Computed values

Formula	Space group	System	Functional	Remark	⁶⁷Zn isotropic hyperfine interaction A_iso [MHz]	⁶⁷Zn anisotropic hyperfine constant b (A∥ = a + 2b) [MHz]
ZnO	-	Va(Zn)-Mg(Zn) complex, charge -1, spin 1/2, about Cs symmetry, nucleus: Zn with 4 O at 1.96 to 1.99 Å, 3.56 Å from the atom with the most spin, mean of 2 alike	DD-PBE0 on HSE06 geometries	the isotropic part lacks core polarization	-1.03	0.08
InGaZnO4	P2/m, no. 10	H(i)-Va(Ga) complex, Ga and Zn ordered in rows, charge -1, spin 1/2, about C1 symmetry, nucleus: Zn with 4 O at 1.91 to 2.00 Å, 2.3 Å from the atom with the most spin	r2SCAN on HSE06 geometries	this charge is never the stable one; the isotropic part lacks core polarization	-34.2	5.97
Si	-	Zn(Si)-Zn(Si) complex, charge -1, spin 1/2, about C2h symmetry, nucleus: Zn with 3 Si at 2.33 to 2.38 Å and 1 Zn at 2.87 Å, part of the defect, 2.38 Å from the atom with the most spin, mean of 2 alike	DD-PBE0 on HSE06 geometries	probably depends on the cell's size; the isotropic part lacks core polarization	-10.8	5.48